Formula  Symmetry  Case  Functional  Remark  E<sub>surf</sub> [J/m²]
monoclinic CaMgAuIn intermetallic  C2/m  (110) face, t<sub>film</sub> = 12.4 Å  PBEsol+D3(BJ)  doubtful: it includes the strain energy of another functional's geometry  1.3
tetragonal CrCo<sub>5</sub>Ga<sub>4</sub> intermetallic  P4/mmm  (110) face, t<sub>film</sub> = 8.0 Å  DFT-PBEsol  -  1.9
RhNi3  Pm-3m  (111) surface, 8.2 Å film  r²SCAN+rVV10  doubtful  2.3
tetragonal gadolinium chromium silicide (GdCr<sub>2</sub>Si<sub>2</sub>)  I4/mmm  (100) face, t<sub>film</sub> = 5.7 Å  PET-OMat-S (machine-learned potential)  -  2.1
monoclinic hafnium titanium nitride (HfTiN)  C2/m  (001) face, t<sub>film</sub> = 9.7 Å  DFT-PBEsol  -  2.1
MnSb2O6  P-31m  (11-20) surface, 7.8 Å film  DFT (r2SCAN)  -  1.5
tetragonal Hf<sub>2</sub>Pt<sub>3</sub> intermetallic  I4/mmm  (001) face, t<sub>film</sub> = 21.8 Å  DFT (r2SCAN)  -  2.2
rhombohedral Sc<sub>4</sub>Ag<sub>2</sub>CuAl intermetallic  R-3m  (11-20) face, t<sub>film</sub> = 4.7 Å  DFT-PBEsol  -  1.3
tetragonal GaAg<sub>2</sub>BS<sub>4</sub>  I-4  (100) face, t<sub>film</sub> = 13.7 Å  PET-MAD-S 1.6 (machine-learned potential)  -  0.7
ullmannite-type BiIrTe  -  (001) face, t<sub>film</sub> = 16.3 Å  HSE12  doubtful: it includes the strain energy of another functional's geometry  1.0
tetragonal Sc<sub>5</sub>Sb<sub>4</sub>S  I4/mmm  (110) face, t<sub>film</sub> = 5.7 Å  r²SCAN+SOC  doubtful: it includes the strain energy of another functional's geometry  0.5
orthorhombic AcBr<sub>2</sub>I  Cmcm  (110) face, t<sub>film</sub> = 8.9 Å  DFT (LDA)  doubtful: it includes the strain energy of another functional's geometry  0.5
tetragonal Sn<sub>2</sub>PbSSe<sub>2</sub>  I4/mmm  (110) face, t<sub>film</sub> = 11.8 Å  DFT (LDA)  doubtful: it includes the strain energy of another functional's geometry  0.4
orthorhombic Au<sub>3</sub>Cu intermetallic  Pmmn  (001) face, t<sub>film</sub> = 9.8 Å  r²SCAN+SOC  doubtful: it includes the strain energy of another functional's geometry  1.0
tetragonal RhPt<sub>4</sub>Al<sub>5</sub> intermetallic  P4/m  (110) face, t<sub>film</sub> = 19.1 Å  DFT-PBEsol  -  1.8
SrGeN2  I-42d  (110) surface, 8.0 Å film  DFT (r2SCAN)  -  1.2